Computed values

TiHfS3Se [P3m1] | rVV10 | Voigt–Reuss–Hill shear modulus: 24.67 GPa | E_Hill: 61.11 GPa | elastic stiffness constant C11: 127.5 GPa | elastic stiffness constant C12: 27.36 GPa | elastic stiffness constant C13: 11.77 GPa | elastic stiffness constant C33: 43.82 GPa
Ag2Ca2SeTeF2 [P4mm, #99] | HISS | computed minimum direct band gap: 2.177 eV